Computed values

With rev-vdW-DF2, we obtain for Ge2SbAlTe5 (P3m1) (at 1 GPa) (remark: doubtful) a longest distance from Ge to its first shell of neighbours of 3.019 Å.
With rigid-ion Morse (force field), we obtain for Sc2ZnSiO6 (P21/c) (+1.5% shear strain between [100] and [010]) an energy relative to the unstrained cell of 0.680 meV/atom and a shear stress of 1.455 GPa.
With MACE-MPA-0 (machine-learned potential), we obtain for Ba2O9SrZr3 (P4/mmm, #123) a bulk modulus of 152 GPa.
With r²SCAN, we obtain for CrMn2S3 (C2/m, #12) a density of states within about 0.4 eV of the Fermi level of 0.329 states/eV per atom, a spin polarisation near the Fermi level of -62.92 % and a largest spin moment on one atom of 3.631 μB.
Calculations on CoRh (P-6m2, #187) (+1.5% biaxial strain in the (11-20) plane, other dimensions held) with MACE-MPA-0 (machine-learned potential) yield an energy relative to the unstrained cell of 9.080 meV/atom and a mean in-plane stress, positive in tension of 7.238 GPa.
Calculations on a sheet of W3S4Se2 (-3% uniaxial strain along a shortest lattice vector) with GGA-PBEsol (remark: doubtful) yield an electron affinity of 3.4 eV.
With GGA-PBEsol, we obtain for a two-dimensional structure of InTe (+2% biaxial strain in its plane) a hole mass (harmonic mean over directions) of 2.518 m_e, an energy relative to the unstrained cell of 4.554 meV/atom and a mean in-plane stress, positive in tension of 1.083 N/m.
Calculations on CoFeNi2 (I-4m2, #119) with PET-OMat-S (machine-learned potential) yield a formation energy of 0.0 eV/atom.
Calculations on GeO3Zr (I4/m, #87) (at 0.5 GPa) with rev-vdW-DF2 yield a mean electron effective mass of 0.45 m_e.
With WC, we obtain for AuCl6Na2Y (Fm-3m, #225) a hole mass (harmonic mean over directions) of 0.784 m_e.
With GGA-PBE, we obtain for Ge2HfO8Sn (Cm, #8) a formation energy of -2.0 eV/atom.
With GGA-PBEsol, we obtain for O5TaV (P2/m, #10) (at 5 GPa) a hole mass (harmonic mean over directions) of 1.827 m_e.